Calculated properties

With ωB97M-V/SMD//B3LYP-D4 with no outer waters, we obtain for the aqueous equilibrium [Cu(H2PO4)2(H2O)4] + H2PO4⁻ ⇌ [Cu(H2PO4)3(H2O)2]⁻ + 2 H2O (ligand, in any protonation state: phosphate) (remark: this method missed its lab check; the method's mean absolute error on like measurements is 9.3 log units) a binding constant expressed as log10 K at 25 °C of 5.2 and a standard Gibbs free energy change for the reaction at 25 °C of -29.8 kJ/mol.
With r2SCAN+rVV10, we obtain for the band of the symmetric Si-N stretch of NH bonded to two Si (mixed with the symmetric Si-O stretch of O bonded to C and Si; one mode per cell) at the reacting site after the step N-H* + SiPh(OMe)3 → N-SiPh(OMe)2* + MeOH on (0001)-oriented β-Si₃N₄ with 6.0 NH₂ and 6.0 NH surface species per nm² (1.5 nm² surface cell) (remark: not checked against measurements; the product may have lower forms) an IR intensity per cell from the dynamic dipole normal to the surface of 0.0 km/mol.
Calculations on one NH₃ molecule on suspended monolayer hexagonal BN with a 13-atom hole of the three rings around one B whose 9 rim atoms are each passivated by one H with HSE06-D3(BJ) on r2SCAN+rVV10 geometries (remark: r2SCAN+rVV10 missed its lab check on the few such cases measured) yield a physisorption binding energy E_b (negative for a bound state) of -0.310 eV.
With PBEsol + non-self-consistent spin-orbit coupling on rescaled r2SCAN geometries, we obtain for an unsupported (112) film with a thickness of 0.81 nm, made of Pt₂Si (I4/mmm) (4 atomic layers thick, [111̄] transport direction, T = 300 K) (remark: not checked against measurements) a ballistic conductance normalised to width of 7.82 G₀/nm, a ballistic conductance per unit area of 0.746 ×10¹⁵ S/m², a ratio of ballistic conductance per cross-sectional area to that of the bulk of 0.986 and a conductivity relative to bulk at the same constant relaxation time of 0.800.
Calculations on an O atom (bonded to 2 Ga and 1 Zn; 3.70 Å from the defect) at interstitial H (charge +1; as a hydroxyl; nearest metals Ga at 2.4 Å, Zn at 2.5 Å, Zn at 2.5 Å, Ga at 2.6 Å and Ga at 2.8 Å) in amorphous Ga-Zn oxide (Ga:Zn = 5:1) with HSE06 on r2SCAN geometries (remark: such values missed their lab check; a learned potential made the glass) yield a ¹⁷O QCC (C_Q) of 5.37 MHz.
With r2SCAN with semicore states, we obtain for a Ga atom (bonded to 4 O at 1.80 to 1.91 Å) in amorphous Ga-Zn oxide (Ga:Zn = 2:1) (defect-free, quenched sample 6) (remark: such values missed their lab check; a learned potential made the glass) a C_Q(⁷¹Ga) of 20.2 MHz.
With DFT (r2SCAN), we obtain for MgAl₂O₄ (Fd3̄m) (spinel-type structure, shear on the (111) plane in the [11̄0] direction, remaining stresses relaxed to zero) a strain perpendicular to the slip plane at a shear strain of 21% of -0.2 % and a strain perpendicular to the slip plane at a shear strain of 24.5% of -0.3 %.
With r2SCAN+rVV10, we obtain for initially bare bixbyite-type Y₂O₃(111) after O → 2 Br exchange at 3.1 O sites per nm² (1.94 nm² supercell) (remark: a rebuilt layer, which a real surface needn't reach) a VBM of the upper half of the slab vs. vacuum of -7.45 eV and a LUMO level of the upper half of the slab relative to vacuum of -3.12 eV.
Calculations on a gadolinium-for-indium substitution in ZnInGaO₄ (R3m) (charge-neutral defect, ordered configuration, averaged over crystal directions) with r2SCAN + T-matrix and Boltzmann transport (remark: this method missed its lab check; the real, disordered material conducts heat much less well) yield a phonon thermal conductivity at 300 K and a defect density of 1 × 10¹⁷ cm⁻³ of 24.0 W/(m·K), a lattice component of the thermal conductivity at 300 K with 1 × 10¹⁸ defects per cm³ of 23.9 W/(m·K), a κ_ph (T = 300 K, n_def = 1 × 10¹⁹ cm⁻³) of 23.7 W/(m·K), a κ_L at 300 K with 1 × 10²⁰ defects/cm³ of 21.8 W/(m·K) and a κ_lat(300 K) at a defect concentration of 1×10²¹ cm⁻³ of 15.8 W/(m·K).
With r2SCAN+rVV10, we obtain for the reaction O-H* + GeF4 → O-GeF3* + HF (first ligand exchange) on α-cristobalite SiO₂(101) with a single-silanol surface concentration of 4.9 × 10¹⁴ cm⁻² (cell area 1.63 nm²) a zero-point energy correction to the adsorption energy before reaction of 0.04 eV and a ZPE contribution to ΔE_rxn (separated products relative to separated reactants) of -0.07 eV.
Calculations on a Ga atom (bonded to 5 O; to 6 O without the defect; 3.84 Å from the defect) at an O vacancy (charge +2; the missing O was bonded to 4 Ga; nearest metals Ga at 2.1 Å, Ga at 2.1 Å, Ga at 2.3 Å, Ga at 2.4 Å and Ga at 3.1 Å) in Ga₂O₃ (amorphous) with DFT (r2SCAN) (remark: such values missed their lab check; a learned potential made the glass) yield a C_Q(⁷¹Ga) of -14.1 MHz and an asymmetry parameter of the nuclear quadrupole interaction of 0.47.
With DD-PBE0 on HSE06 geometries, we obtain for the silicon-manganese pair (Si_Ga–Mn_Ga) in wurtzite GaN (P6₃mc) (charge 0, spin 5/2, about Cs symmetry, nucleus: Ga with 4 N at 1.90 to 1.96 Å, 3.19 Å from the atom with the most spin, mean of 2 alike) (remark: the isotropic part lacks core polarization) a ⁶⁹Ga isotropic hyperfine coupling of 9.29 MHz and a dipolar hyperfine coupling T(⁶⁹Ga) (A∥ = A_iso + 2T) of 0.60 MHz.